Calculated properties

## AgBa3O6Sb [R-3c, rhombohedral]
r2SCAN shifted to the HSE06 gap results
n_∞: 1.96
electronic dielectric constant: 3.84
refractive index at 589 nm: 2.00
birefringence Δn at long wavelengths: 0.041
birefringence Δn at 589 nm: 0.048
Abbe number (ν_d): 34

## Rb3SnBr6 [R-3]
r2SCAN+rVV10 shifted to the HSE06 gap results
n_∞: 1.82
electronic dielectric constant: 3.30
refractive index at 589 nm: 1.84
birefringence Δn at long wavelengths: 0.002
birefringence Δn at 589 nm: 0.032
direct optical absorption onset E_onset at 1 μm⁻¹: 1.27 eV

## Ag2Te4Tl2U [C2/m, monoclinic]
r2SCAN+rVV10 shifted to the HSE06 gap results
n_∞: 3.20
electronic dielectric constant: 10.2
refractive index at 589 nm: 3.77
birefringence Δn at long wavelengths: 0.156
birefringence Δn at 589 nm: 0.175
direct optical absorption onset E_onset at 1 μm⁻¹: 1.41 eV

## tungsten dioxydifluoride [Cmcm, orthorhombic]
r2SCAN+rVV10 shifted to the HSE06 gap results
n_∞: 1.98
electronic dielectric constant: 3.92
refractive index at 589 nm: 2.03
birefringence Δn at long wavelengths: 0.310
birefringence Δn at 589 nm: 0.347
Abbe number (ν_d): 29